{"formula": "W2MoTe4", "sg": "P-1", "case": "(001) surface", "xc": "r²SCAN", "remark": "on (001), next to Mo, Te and W", "H2 dissociated-state energy with the fragments next to each other (r2SCAN meta-GGA) [eV]": 0.67}
{"formula": "ThMnAsN(102)", "sg": "P4/nmm, No. 129", "xc": "r²SCAN", "remark": "on (102), nearest to N and Th", "H2 dissociated-state energy with the fragments next to each other (r2SCAN meta-GGA) [eV]": -0.45}
{"formula": "SrMg2N2 (strontium magnesium nitride)", "sg": "Pnma, No. 62", "case": "(001)-oriented surface", "xc": "r²SCAN", "remark": "on (001), next to Mg, N and Sr", "H2 dissociated-state energy with the fragments next to each other (r2SCAN meta-GGA) [eV]": -2.16}
{"formula": "MnHfO3", "sg": "R-3", "case": "(0001) surface", "xc": "r²SCAN", "remark": "on (0001), next to Mn and O", "H2 dissociated-state energy with the fragments next to each other (r2SCAN meta-GGA) [eV]": 0.73}
{"formula": "HfZr2TiSi6Se2(001)", "sg": "P4mm, No. 99", "xc": "r²SCAN", "remark": "on the Si side of (001), next to Si", "H2 dissociated-state energy with the fragments next to each other (r2SCAN meta-GGA) [eV]": -0.67}
{"formula": "FeCoSi2 (iron cobalt silicide)", "sg": "Fm-3m, No. 225", "case": "(110)-oriented surface", "xc": "r²SCAN", "remark": "on (110), next to Co, Fe and Si", "H2 dissociated-state energy with the fragments next to each other (r2SCAN meta-GGA) [eV]": 0.08}
{"formula": "Ni2Cu2Zn3Ge (nickel copper zinc germanide)", "sg": "Pn-3m, No. 224", "case": "(110)-oriented surface", "xc": "r²SCAN", "remark": "on the NiCuZn2 side of (110), next to Cu and Ni", "H2 dissociated-state energy with the fragments next to each other (r2SCAN meta-GGA) [eV]": -0.77}
{"formula": "intermetallic Rh3PdIn4(101)", "sg": "I4/mmm, No. 139", "xc": "r²SCAN", "remark": "on the RhPdIn2 side of (101), next to Pd and Rh", "H2 dissociated-state energy with the fragments next to each other (r2SCAN meta-GGA) [eV]": -0.37}
{"formula": "intermetallic LiRuGaSn(111)", "sg": "F-43m, No. 216", "xc": "r²SCAN", "remark": "on the second side of (111), next to Ru", "H2 dissociated-state energy with the fragments next to each other (r2SCAN meta-GGA) [eV]": -0.75}
{"formula": "MgSc3Rh4Te4", "sg": "P-43m", "case": "(110) surface", "xc": "r²SCAN", "remark": "on the MgScRh2Te2 side of (110), next to Mg and Rh", "H2 dissociated-state energy with the fragments next to each other (r2SCAN meta-GGA) [eV]": -0.91}
{"formula": "BeZr4Ta2Br12", "sg": "P-1", "case": "(010) surface", "xc": "r²SCAN", "remark": "on (010), next to Ta and Zr", "H2 dissociated-state energy with the fragments next to each other (r2SCAN meta-GGA) [eV]": -0.67}
{"formula": "Ba2LaTaO6 (barium lanthanum tantalum oxide)", "sg": "P2_1/c, No. 14", "case": "(010)-oriented surface", "xc": "r²SCAN", "remark": "on (010), next to La and O", "H2 dissociated-state energy with the fragments next to each other (r2SCAN meta-GGA) [eV]": -0.50}
{"formula": "La5Au2Bi3Sb2 (lanthanum gold bismuth antimonide)", "sg": "P-3m1, No. 164", "case": "(01-14)-oriented surface", "xc": "r²SCAN", "remark": "on (01−14), next to Au and La", "H2 dissociated-state energy with the fragments next to each other (r2SCAN meta-GGA) [eV]": -0.44}
{"formula": "ThCoGe2 (thorium cobalt germanide)", "sg": "Cmcm, No. 63", "case": "(061)-oriented surface", "xc": "r²SCAN", "remark": "on (061), next to Co", "H2 dissociated-state energy with the fragments next to each other (r2SCAN meta-GGA) [eV]": -0.15}
{"formula": "Ga37As34 (gallium arsenide)", "sg": "P3m1, No. 156", "case": "(10-10)-oriented surface", "xc": "r²SCAN", "remark": "on the Ga6As5 side of (10−10), next to Ga", "H2 dissociated-state energy with the fragments next to each other (r2SCAN meta-GGA) [eV]": -0.55}
{"formula": "VMnSn2Sb2 (vanadium manganese tin antimonide)", "sg": "F222, No. 22", "case": "(010)-oriented surface", "xc": "r²SCAN", "remark": "on the Sn side of (010), next to Mn and V", "H2 dissociated-state energy with the fragments next to each other (r2SCAN meta-GGA) [eV]": -0.36}